formula & case & method & remark & result \\
\hline
amorphous InGaZnO_x (In/Ga/Zn molar ratio 4/1/1) & Ga atom (neighbours O at 1.89, 1.91, 1.93 and 2.05 Å; nearest metal Ga at 2.86 Å; 1.9 Å from the defect) with the most spin in its sphere at an O vacancy with one H 2.0 Å away (charge 0; as H on metal; the missing O was bonded to 3 In and 1 Zn; the metals nearest to the vacant site are In at 1.9 Å, Ga at 1.9 Å, In at 2.5 Å, In at 3.0 Å and Zn at 3.0 Å) & LAK on r²SCAN geometries & a learned potential made the glass; the structure isn't a minimum in HSE06; it may ionize in a larger cell; this form is never the stable one in HSE06 & s-projected atomic spin population (PAW sphere) 0.061 electrons; α minus β p-electron population in the atom's PAW sphere 0.080 electrons; nd↑ − nd↓ in the atom's PAW sphere 0.010 electrons \\
amorphous InGaZnO_x (In/Ga/Zn molar ratio 2/3/1) & O atom (neighbours Ga at 1.87 Å (which has 4 O), In at 2.09 Å (4 O), In at 2.15 Å (5 O); 2.56 Å from the defect) at an O vacancy with one H 3.0 Å away (charge 0; as H on metal; the missing O was bonded to 2 In, 1 Ga and 1 Zn; the metals nearest to the vacant site are In at 1.9 Å, In at 2.0 Å, In at 2.6 Å, In at 2.9 Å and In at 3.4 Å) & LAK on r²SCAN geometries & a learned potential made the glass; the structure isn't a minimum in HSE06; this form is never the stable one in HSE06 & s-projected atomic spin population (PAW sphere) 0.007 electrons; α minus β p-electron population in the atom's PAW sphere 0.074 electrons \\
amorphous InGaZnO_x (In/Ga/Zn molar ratio 1/4/1) & Ga atom (neighbours O at 1.87, 1.89 and 1.91 Å; nearest metal Zn at 3.00 Å; 3.12 Å from the defect) with the most spin in its sphere at an O vacancy holding one H (charge 0; as H on metal; the missing O was bonded to 3 Ga; nearest metals Ga at 1.8 Å, Ga at 2.1 Å, Ga at 2.3 Å, Zn at 2.8 Å and Ga at 3.1 Å) & r²SCAN & a learned potential made the glass; this form is never the stable one in HSE06 & s-projected atomic spin population (PAW sphere) 0.217 electrons; α minus β p-electron population in the atom's PAW sphere 0.137 electrons; nd↑ − nd↓ in the atom's PAW sphere -0.004 electrons \\
amorphous In-Ga-Zn oxide (In:Ga:Zn = 5:1:6) & O atom (neighbours Zn at 1.90 Å (which has 3 O), Zn at 2.00 Å (4 O), In at 2.05 Å (4 O); 2.77 Å from the defect) at an O vacancy with one H 2.7 Å away (charge 0; as H on metal; the missing O was bonded to 1 In and 3 Zn; the metals nearest to the vacant site are Zn at 1.9 Å, Zn at 2.0 Å, In at 2.2 Å, Zn at 2.2 Å and Zn at 3.1 Å) & r²SCAN & a learned potential made the glass; it may ionize in a larger cell; this form is never the stable one in HSE06 & s-projected atomic spin population (PAW sphere) 0.006 electrons; α minus β p-electron population in the atom's PAW sphere 0.017 electrons \\
a-InGaZnO₄ at a low density of 4.75 g/cm³ & Zn atom (neighbours O at 1.89, 1.95 and 2.23 Å; nearest metal Zn at 2.74 Å; 4.93 Å from the defect) at an O vacancy holding one H (charge 0; as H on metal; the missing O was bonded to 1 In and 3 Zn; nearest metals Zn at 1.8 Å, Zn at 1.9 Å, In at 2.1 Å, Zn at 2.3 Å and Zn at 3.4 Å) & HSE06 on r²SCAN geometries & a learned potential made the glass; this form is never the stable one in HSE06 & s-projected atomic spin population (PAW sphere) 0.044 electrons; α minus β p-electron population in the atom's PAW sphere 0.043 electrons; nd↑ − nd↓ in the atom's PAW sphere 0.017 electrons \\
amorphous Ga-Zn oxide (Ga:Zn = 1:5) & Ga atom (neighbours O at 1.86, 1.87 and 1.88 Å; nearest metal Zn at 2.68 Å; 1.86 Å from the defect) with the most spin in its sphere at an O vacancy holding one H (charge 0; as H on metal; the missing O was bonded to 1 Ga and 3 Zn; nearest metals Zn at 1.6 Å, Ga at 1.9 Å, Zn at 2.3 Å, Zn at 2.3 Å and Ga at 3.2 Å) & HSE06 on r²SCAN geometries & a learned potential made the glass; it may ionize in a larger cell; this form is never the stable one in HSE06 & s-projected atomic spin population (PAW sphere) 0.146 electrons; α minus β p-electron population in the atom's PAW sphere 0.111 electrons; nd↑ − nd↓ in the atom's PAW sphere 0.004 electrons \\
amorphous In-Ga-Zn oxide (In:Ga:Zn = 1:1:2) & O atom (neighbours Zn at 1.95 Å (which has 4 O), In at 2.16 Å (5 O), In at 2.17 Å (5 O); 3.26 Å from the defect) at an O vacancy with one H 3.6 Å away (charge 0; as H on metal; the missing O was bonded to 1 In, 1 Ga and 2 Zn; the metals nearest to the vacant site are In at 2.0 Å, In at 2.0 Å, Zn at 2.1 Å, Ga at 2.6 Å and Zn at 3.3 Å) & r²SCAN & a learned potential made the glass; it may ionize in a larger cell; this form is never the stable one in HSE06 & s-projected atomic spin population (PAW sphere) 0.009 electrons; α minus β p-electron population in the atom's PAW sphere 0.040 electrons \\
non-crystalline Ga-Zn oxide of metal composition Ga:Zn = 1:1 & O atom (neighbours Ga at 1.79 Å (which has 4 O), Zn at 1.96 Å (4 O), Zn at 1.98 Å (3 O); 2.68 Å from the defect) at an O vacancy holding one H (charge 0; as H on metal; the missing O was bonded to 1 Ga and 3 Zn; nearest metals Zn at 1.9 Å, Zn at 2.1 Å, Ga at 2.1 Å, Zn at 3.0 Å and Ga at 3.3 Å) & r²SCAN & a learned potential made the glass; the structure isn't a minimum in HSE06; it may ionize in a larger cell; this form is never the stable one in HSE06 & s-projected atomic spin population (PAW sphere) 0.004 electrons; α minus β p-electron population in the atom's PAW sphere 0.019 electrons \\
non-crystalline Ga-Zn oxide of metal composition Ga:Zn = 1:2 & O atom (neighbours Ga at 1.86 Å (which has 4 O), Ga at 1.98 Å (5 O), Zn at 2.02 Å (3 O); 2.98 Å from the defect) at an O vacancy holding one H (charge 0; as H on metal; the missing O was bonded to 1 Ga and 3 Zn; nearest metals Ga at 2.0 Å, Zn at 2.0 Å, Zn at 2.3 Å, Zn at 2.4 Å and Ga at 3.6 Å) & LAK on r²SCAN geometries & a learned potential made the glass; this form is never the stable one in HSE06 & s-projected atomic spin population (PAW sphere) 0.006 electrons; α minus β p-electron population in the atom's PAW sphere 0.052 electrons \\
amorphous In₂O₃ & In atom (neighbours O at 2.12, 2.14, 2.18, 2.21, 2.22 and 2.29 Å; nearest metal In at 3.00 Å; 4.63 Å from the defect) at an O vacancy with one H 3.3 Å away (charge 0; as H on metal; the missing O was bonded to 3 In; the metals nearest to the vacant site are In at 1.6 Å, In at 2.1 Å, In at 2.4 Å, In at 3.1 Å and In at 3.8 Å) & r²SCAN & a learned potential made the glass; this form is never the stable one in HSE06 & s-projected atomic spin population (PAW sphere) 0.003 electrons; α minus β p-electron population in the atom's PAW sphere 0.003 electrons; nd↑ − nd↓ in the atom's PAW sphere 0.002 electrons \\
non-crystalline In-Zn oxide of metal composition In:Zn = 1:5 & O atom (neighbours Zn at 2.08 Å (which has 4 O), In at 2.08 Å (5 O), In at 2.15 Å (4 O), In at 2.25 Å (5 O); 3.57 Å from the defect) at an O vacancy holding one H (charge 0; as H on metal; the missing O was bonded to 1 In and 3 Zn; nearest metals Zn at 1.9 Å, Zn at 2.2 Å, Zn at 2.2 Å, In at 2.7 Å and Zn at 3.1 Å) & LAK on r²SCAN geometries & a learned potential made the glass; it may ionize in a larger cell; this form is never the stable one in HSE06 & s-projected atomic spin population (PAW sphere) 0.007 electrons; α minus β p-electron population in the atom's PAW sphere 0.062 electrons \\
amorphous InGaZnO_x (In/Ga/Zn molar ratio 1/3/6) & H atom (neighbours Zn at 1.66 Å (which has 3 O), Zn at 1.76 Å (3 O); nearest O at 2.67 and 2.84 Å) at an O vacancy holding one H (charge 0; as H on metal; the missing O was bonded to 1 Ga and 3 Zn; nearest metals Zn at 1.8 Å, Zn at 2.0 Å, Ga at 2.2 Å, Zn at 2.5 Å and Zn at 3.2 Å) & r²SCAN & a learned potential made the glass; this form is never the stable one in HSE06 & s-projected atomic spin population (PAW sphere) 0.016 electrons \\
non-crystalline Ga-Zn oxide of metal composition Ga:Zn = 2:1 & O atom (neighbours Ga at 1.85 Å (which has 4 O), Ga at 1.87 Å (3 O), Zn at 2.15 Å (5 O); 3.6 Å from the defect) at an O vacancy holding one H (charge 0; as H on metal; the missing O was bonded to 2 Ga and 1 Zn; nearest metals Ga at 1.8 Å, Ga at 1.9 Å, Zn at 3.3 Å, Ga at 3.3 Å and Ga at 3.3 Å) & r²SCAN & a learned potential made the glass; the structure isn't a minimum in HSE06; it may ionize in a larger cell; this form is never the stable one in HSE06 & s-projected atomic spin population (PAW sphere) 0.007 electrons; α minus β p-electron population in the atom's PAW sphere 0.062 electrons \\
amorphous InGaZnO_x (In/Ga/Zn molar ratio 1/3/2) & O atom (neighbours Ga at 1.88 Å (which has 4 O), Ga at 1.90 Å (3 O), Ga at 1.91 Å (4 O); 1.79 Å from the defect) at an O vacancy (charge +1; the missing O was bonded to 3 Ga; nearest metals Ga at 2.1 Å, Ga at 2.5 Å, Ga at 2.6 Å, Zn at 2.7 Å and Ga at 3.5 Å) & r²SCAN & a learned potential made the glass; this form is never the stable one in HSE06 & s-projected atomic spin population (PAW sphere) 0.009 electrons; α minus β p-electron population in the atom's PAW sphere 0.058 electrons \\
non-crystalline In-Zn oxide of metal composition In:Zn = 1:1 & In atom (neighbours O at 2.08, 2.09, 2.12 and 2.35 Å; H at 1.91 Å; nearest metal Zn at 3.03 Å; 1.91 Å from the defect) at an O vacancy holding one H (charge 0; as H on metal; the missing O was bonded to 1 In and 2 Zn; nearest metals Zn at 1.6 Å, In at 2.1 Å, Zn at 2.3 Å, In at 2.9 Å and Zn at 3.4 Å) & HSE06 on r²SCAN geometries & a learned potential made the glass; this form is never the stable one in HSE06 & s-projected atomic spin population (PAW sphere) 0.007 electrons; α minus β p-electron population in the atom's PAW sphere 0.009 electrons; nd↑ − nd↓ in the atom's PAW sphere 0.002 electrons \\